Calculations on an interstitial hydrogen atom complexed with substitutional lanthanum on the hafnium site (H_i–La_Hf) in ordered Hf0.5Zr0.5O2 [Pc] (polar orthorhombic phase, Hf and Zr in alternate (001) planes, charge +1, spin 1/2, about C1 symmetry, nucleus: Hf with 7 O at 2.03 to 2.25 Å, 2.09 Å from the atom with the most spin) with r2SCAN on HSE06 geometries (remark: a lower, rearranged state exists; the isotropic part lacks core polarization) yield a ¹⁷⁷Hf isotropic hyperfine parameter a_iso of -21.7 MHz and an axial part (A∥ − A_iso)/2 of the ¹⁷⁷Hf hyperfine tensor of -0.82 MHz.

Calculations on an isolated Ni atom dissolved in bond-switching-generated amorphous SiO2 of standard density (q = +2, average of the lowest-energy sites of the cells) with r2SCAN meta-GGA (remark: the glass is a bond-switching model) yield a net atomic charge of Ni from Bader analysis of 1.35 e and a total spin magnetic moment of 2 μB.

With r2SCAN meta-GGA, we obtain for an interstitial hydrogen atom complexed with an interstitial hydrogen atom (H_i–H_i) in cubic O3Sc2 [Ia-3] (charge 0, atom: Sc with 6 O at 2.10 to 2.18 Å and 2 H at 2.22 to 2.28 Å, 2.2 Å from the defect) a QTAIM atomic charge of Sc in the ground state of 2.08 e and a defect-induced change in the Bader charge on scandium of 0.00 e.

Calculations on the gas-phase dissociative electron attachment e⁻ + Zr(OMe)4(NHMe2) → Zr(OMe)3(NHMe2) + OCH3⁻ with ωB97M-V//ωB97X-D3(BJ) (remark: not checked against measurements) yield a thermochemical onset at 0 K of 3.37 eV.

Calculations on the gas-phase ion-pair formation e⁻ + Mg(NH2)(NHtBu) → Mg(NHtBu)⁺ (rearranged) + NH2⁻ + e⁻ with CCSD(T)//ωB97X-D3(BJ) (remark: not checked against measurements) yield a thermochemical onset at 0 K of 9.51 eV.

Calculations on a Si dangling bond (backed by two Si and one O) with added SH near the interface of La-doped HfO2/SiO2 on Si(001) (0.4 Å from the bottom SiO2/Si(001) interface (interface 4), on the Si side) with HISS (remark: one site in one model; the site was built around H, so may be tight; a lower structure may be missing; its depth differs with its charge; not checked against measurements) yield an energy released on binding a free SH radical (positive if bound), charge 0 throughout of 3.50 eV, a SH binding energy (positive = bound), free-radical reference, Fermi level at the top of the Si valence band of 3.12 eV, a SH-radical binding energy, positive if bound, Fermi level at the gap center of Si of 3.50 eV and a passivation energy relative to a free SH radical (positive for binding), E_F at the conduction-band edge of Si of 3.50 eV.

With DFT (PBEsol), we obtain for HfO2 (polar orthorhombic, No. 29) doped with Al and Nb on 6.25% and 6.25% of the cation sites respectively (+2% biaxial strain relative to the polar phase's (001) plane, lowest-energy orientation for this phase, one Hf28Al2Nb2O64 SQS cell) (remark: not checked against measurements) a minimum pseudocubic lattice parameter of 4.932 Å, an intermediate axis length of the pseudocubic unit cell of 5.080 Å and a longest pseudocubic lattice parameter of 5.335 Å.

Calculations on silver in place of an tungsten atom in amorphous W64B20N16 (average over sites) with PBEsol on r2SCAN geometries (remark: not checked against measurements; a learned potential made the glass) yield a site-substitution energy against elemental bulk Ag and W of 2.05 eV.

Calculations on the elementary step *Mo(N(CH3)2)3 → *Mo(N(CH3)2)2 + *N(CH3)2 over the Si-terminated Mo5Si3 (110) facet with rev-vdW-DF2 (remark: this method missed its lab check) yield an activation energy from the adsorbed reactant of 0.05 eV.

With ωB97M-V/C-PCM//B3LYP-D4, we obtain for the aqueous cleavage of the Si-O bond of Si(C(CH3)3)(OH)2-OSiH3 (a cluster model of a low-k film or a silane's monolayer) by water (helped by H3PO4) (associative attack at 1 molar etchant, with 3 more water molecules included explicitly) (remark: this method missed its lab check) a ΔG‡(25 °C, largest rise from reactants or any earlier minimum) of 128.8 kJ mol⁻¹ and a log10 of the reaction rate per bond in 1/s from the Eyring equation at 25 °C with 1 M etchant of -9.8.

Calculations on a lone Sn adatom at a square-microfaceted A step on Ag(111) with DFT (PBEsol) (remark: the same calculation in r2SCAN+rVV10 missed its lab check on metal adatoms) yield an adatom adsorption energy at the lower step edge, referenced to the isolated atom (negative if bound) of -4.132 eV.

Calculations on the reaction SiH2OCH(CH3)2* → CH3CH(CH3)O* + SiH2* on Si/Ti-terminated Ti5Si3(0001) with rev-vdW-DF2 (remark: not checked against measurements; the program warned about an electronic state) yield a surface reaction energy ΔE, each adsorbate in its own cell of -0.92 eV.

With r2SCAN+rVV10, we obtain for a single Mg adatom on bare AlN(10-10) (remark: this method missed its lab check on barriers) a minimum activation energy for surface diffusion by hopping of 0.178 eV and a hopping barrier in the direction with the second-lowest diffusion barrier of 0.959 eV.

With RPBE-D3//r2SCAN+rVV10, we obtain for MeOH adsorbed on hydroxylated monoclinic ZrO2(001), with 7.5 bridging OH per nm² (undissociated, 0.93 molecules/nm²) (remark: not checked against measurements) an E_ads (negative for stable adsorption) of -0.81 eV.

Calculations on the (111) CuZn surface [Pm-3m] (slab thickness 16.9 Å, surface cell 1×1, ions relaxed, plane spacing d = 0.84 Å at the cut, as-cut terminations Zn and Cu, Cu side, Zn atom at depth 0.50 Å (outermost atom at 0)) with r2SCAN meta-GGA (remark: may depend on the slab's thickness) yield an outward displacement from the ideal bulk position of 0.07 Å, a lateral atomic relaxation from the bulk-truncated position of 0.00 Å, a QTAIM atomic charge of 0.13 e and a shortest Zn-Cu interatomic distance of 2.435 Å.

Calculations on the reaction I(g) → I(surface) on Au(100) slab, initially bare, with I surface coverage of 8.9 atoms per square nanometre (1.34 nm² slab cell) with RPBE//r2SCAN+rVV10 (remark: r2SCAN+rVV10 missed its lab check; a rebuilt layer, which a real surface needn't reach) yield a mean differential reaction energy over the range from zero to this coverage of -1.34 eV.